Q: What does DFT-r2SCAN give for Cs2Cd2SnTe4 in No. 12 (uniaxially strained by -2% along [100])?
A: The atomic volume is 38.5 Å^3/atom.

Task: estimate the vdW-DF-cx result for PdAuIn2 in No. 123 (at the lattice parameters of PdNiIn2).
Answer: average DOS within approximately ±0.2 eV of the Fermi level 0.226 states/eV per atom and average electron speed at the Fermi level 11.83 10⁵ m/s

Q: What does DFT (LDA) give for Fr2KLuI6 in No. 225?
A: The atomic volume is 44.8 Å^3/atom.

Q: What does DFT-r2SCAN give for Zr2Si in No. 140 (+1.6% biaxial (001) strain at constant perpendicular cell length)?
A: The average DOS within approximately ±0.2 eV of the Fermi level is 0.442 states/eV per atom, the energy relative to the unstrained structure is 9.572 meV/atom and the mean in-plane normal stress in the tension-positive convention is 4.782 GPa.

Q: What does DFT-PBEsol give for SrSiSO6 in No. 149 (remark: without LO-TO splitting)?
A: The maximum zone-center phonon frequency (no LO-TO splitting) is 878 1/cm.

Q: What does r2SCAN+D3(BJ)-ATM give for MgCdH2O2F2 in No. 6?
A: The ΔE_f is -2.16 eV atom⁻¹.

Task: estimate the DFT-PBEsol result for alpha-cristobalite GeO2 in No. 92 (-1.5% biaxial (100) strain at constant perpendicular cell length).
Answer: energy relative to the unstrained structure 1.078 meV/atom and mean in-plane normal stress in the tension-positive convention -0.797 GPa

Task: estimate the HISS result for LiGaSTe in No. 24.
Answer: computed E_g^dir 3.366 eV and reciprocal of the direction-averaged inverse hole effective mass 0.423 m_0